First-principles data

Task: estimate the DFT (r2SCAN) result for intergranular zirconium diffusion along the Σ3(111)[1-10] symmetrical tilt boundary in fcc copper (remark: this method missed its lab check).
Answer: migration barrier of the Zr_Cu–V_Cu complex in the [1-10] direction 0.69 eV and migration barrier of the Zr_Cu–V_Cu complex in the [11-2] direction 0.69 eV

Task: estimate the LAK ΔSCF on r²SCAN geometries result for a Zn atom (neighbours O at 1.92, 1.98 and 1.99 Å; H at 1.63 Å; nearest metal In at 3.15 Å; 1.63 Å from the defect) at interstitial H (charge -1; as H on metal; nearest metals Zn at 1.6 Å, In at 1.9 Å, In at 2.3 Å, Zn at 3.0 Å and Zn at 3.5 Å) in amorphous In-Ga-Zn oxide (In:Ga:Zn = 3:1:1) (remark: not checked against measurements; a learned potential made the glass; usually not the lowest form at this charge; without the cell's charged background, about 0.2 eV higher per unit of positive charge).
Answer: core-electron binding energy shift ΔCEBE of Zn 2p from the Zn mean in the defect-free film 0.05 eV

Task: estimate the HSE06 on r²SCAN geometries result for an O atom (bonded to 1 Ga and 2 Zn; 2.94 Å from the defect) at an O vacancy holding one H (charge -1; as H on metal; the missing O was bonded to 1 Ga and 2 Zn; nearest metals Ga at 1.7 Å, Zn at 2.0 Å, Zn at 2.3 Å, Zn at 2.8 Å and Ga at 3.6 Å) in amorphous gallium-zinc oxide (1:1 Ga:Zn) (remark: such values missed their lab check; a learned potential made the glass; it may ionize in a larger cell; metals trap two of the electrons).
Answer: nuclear quadrupole coupling constant C_Q of ¹⁷O 5.27 MHz

Q: What does rev-vdW-DF2 give for the reaction N2H4* → 2 NH2* on Ru(0001) precovered with 2.0 tmm per nm² (1.02 nm² cell, tmm: trimethylenemethane) (remark: this method missed its lab check on clean surfaces' barriers)?
A: The reaction barrier measured from the adsorbed reactant is 0.29 eV, the reverse activation barrier from the separately adsorbed products is 2.12 eV and the difference in gas-referenced transition-state energy between the covered and clean surfaces (covered − clean) is 0.39 eV.

Q: What does optB86b-vdW on r²SCAN geometries give for bismuth diffusion via vacancies in molybdenum mononitride (MoN) (No. 62) (substituting for Mo, with an Mo vacancy partner, cell setting b < c < a, rich conditions bounded by the elemental phases or by spontaneous vacancy formation, other compounds neglected) (remark: the same calculation in r2SCAN missed its lab check; the perfect host can distort, which makes this less sure; a structure wasn't relaxed in its final electronic state; diffusion in real samples may be far faster)?
A: The activation energy of diffusion with equilibrium vacancies, Mo-rich is 3.08 eV and the activation energy of diffusion with equilibrium vacancies, N-rich is 2.01 eV.

Q: What does r²SCAN+rVV10 give for the Wulff shape of monoclinic (P21/c) ZrO2 (with water at a chemical potential of -1.5 eV from a free molecule's energy at 0 K, built from the faces (-101), (-111), (001), (010), (011), (100), (101), (110), (111)) (remark: not checked against measurements)?
A: The (001) facet share of the total surface area is 10 %.

Q: What does transition-state theory on r²SCAN+rVV10 give for the etch step (*N)2SiF2 + HF(g) + H2O(g) → (*N)SiF3 + *NH + H2O(g) (HF breaking the Si-N back bond, with H2O as the proton's relay; once the site has reacted with 1 HF) on amorphous Si3N4 slab bearing 4.3 NH2 and 4.3 NH per square nanometer of surface (fourfold-coordinated Si, initially 1.59/1.61 Å from its F neighbors and 1.73/1.75 Å from its N neighbors, 1.73 Å bond dissociates, 1.16 nm² simulation cell) (remark: this method missed its lab check on barriers; a proton is already shared or passed in the adsorbed state; its edge-sharing tetrahedra may be unusually reactive; one patch of a glass that a learned potential made; one site of one small amorphous model; the surface is metastable, as it has a lower form)?
A: The common logarithm of the rate coefficient in s⁻¹ for crossing the barrier from the adsorbed state at 25 °C is -12.7, the common logarithm of the rate coefficient in s⁻¹ for crossing the barrier from the adsorbed state at 250 °C is -2.2 and the common logarithm of the rate coefficient in s⁻¹ for crossing the barrier from the adsorbed state at 600 °C is 3.4.

Q: What does DFT (r2SCAN) give for a Zn atom (bonded to 4 O; 3.45 Å from the defect) at an O vacancy (charge +2; the missing O was bonded to 2 In and 2 Zn; nearest metals In at 2.1 Å, Zn at 2.2 Å, In at 2.6 Å, Zn at 2.8 Å and In at 3.4 Å) in amorphous In-Ga-Zn oxide (In:Ga:Zn = 5:1:3) (remark: such values missed their lab check; a learned potential made the glass)?
A: The ⁶⁷Zn NMR quadrupolar coupling parameter C_Q is 30.5 MHz and the quadrupolar asymmetry parameter ηQ is 0.21.